Calculated properties

- FeAsS (space group P21/c), +2.25% shear strain between [100] and [010]: GW (G0W0@PBE) theoretical E_g^dir 1.095 eV; vs measured: unstrained FeAsS (P21/c): band gap 0.78 eV